First-principles data

GGA-PBEsol run on NaYIn2I6 [R3], Va_{I}^{×} center (site 1 of 2), calculated in a cell of 30 atoms finished: net spin magnetization integrated over the cell = 1 μB, largest single-site spin moment (m_max) = 0.153 μB